Computed values

BLYP gives RhCu (space group #141) an atomic volume of 13.9 Å^3/atom.